DFT results

a (210)-oriented AlRuLi2 surface (space group F-43m) was studied in r2SCAN, where its surface energy equals 1.48 J m-2.

BiSbO3 (space group Pna21) was studied in r2SCAN, where its density equals 7.09 g/cm^3 and its energy of cohesion equals 4.03 eV per atom.